Computed values

According to DFT-r2SCAN, TlV5Se8 in Cm has a band-gap shift per unit pressure of 8.2 meV/GPa, a calculated band gap volume deformation potential of -0.45 eV, a calculated rate of change of the minimum vertical gap with the natural logarithm of volume of -1.64 eV, a relative change in magnetic moment per unit volumetric strain, (dM/M)/(dV/V) of 0.31 and a hydrostatic bulk modulus of 55.2 GPa.